According to rSCAN, monoclinic HfW2TiO8 in #6 has a density of states N(E) averaged over approximately E_F ± 0.4 eV of 0.371 states/eV per atom.

At the GGA-PBEsol level, orthorhombic W8SiCN6 in #42 (-1% axial strain in the [100] direction) shows a density of states N(E) averaged over approximately E_F ± 0.4 eV of 0.421 states/eV per atom, an energy relative to the unstrained structure of 2.026 meV/atom and a stress along the uniaxial loading direction (positive for tension) of -5.694 GPa.

According to LDA, monoclinic Hf2ZrC3 in #12 has a density of states N(E) averaged over approximately E_F ± 0.4 eV of 0.149 states/eV per atom.

At the GGA-PBE level, monoclinic HfNiSi4 in #13 (3 GPa) shows a density of states N(E) averaged over approximately E_F ± 0.4 eV of 0.308 states/eV per atom.

At the RPBE level, monoclinic AuCuMn2Sb2 in #8 shows a density of states N(E) averaged over approximately E_F ± 0.4 eV of 0.268 states/eV per atom and a maximum site-projected spin moment of 4.387 μB.

According to r²SCAN, monoclinic SnPbSi2Ge4 in #6 has a density of states N(E) averaged over approximately E_F ± 0.4 eV of 0.065 states/eV per atom.

According to LDA+SOC, monoclinic ordered W0.25Mo0.75Se2 in #6 has a density of states N(E) averaged over approximately E_F ± 0.4 eV of 0.291 states/eV per atom.

At the GGA-PBEsol level, tetragonal Ca2Ni6P5 in #139 (-3% axial strain in the [001] direction) shows a density of states N(E) averaged over approximately E_F ± 0.4 eV of 0.523 states/eV per atom, an energy relative to the unstrained structure of 7.869 meV/atom and a stress along the uniaxial loading direction (positive for tension) of -6.390 GPa.

At the PBE+D3(BJ) level, monoclinic TaSn3Se8 in #10 (+1% (010) biaxial strain) shows a density of states N(E) averaged over approximately E_F ± 0.4 eV of 0.239 states/eV per atom, an energy relative to the unstrained structure of 1.245 meV/atom and an average in-plane stress (tensile positive) of 0.789 GPa.

According to WC, orthorhombic RhIr2NbO8 in #44 has a density of states N(E) averaged over approximately E_F ± 0.4 eV of 0.346 states/eV per atom.

At the LDA level, AlTaSe4 in I41md shows a density of states N(E) averaged over approximately E_F ± 0.4 eV of 0.285 states/eV per atom.

According to GGA-PBEsol, rhombohedral HfZr2TiSe8 in #160 has a density of states N(E) averaged over approximately E_F ± 0.4 eV of 0.415 states/eV per atom.